Simulation summary

r²SCAN on r²SCAN+rVV10 geometries run on adsorbate-free Pt(111), surface Pt atom (bonded to 9 Pt, and to O of the adsorbate; 0.1 Å above the adsorbate-free surface's top heavy atom; one of 3 alike) beside adsorbed atomic O, θ = 0.94 nm⁻² finished: Bader charge on Pt in the ground state = 0.20 e, Bader atomic charge q(Pt) in the core-hole final state, hole charge counted = 0.21 e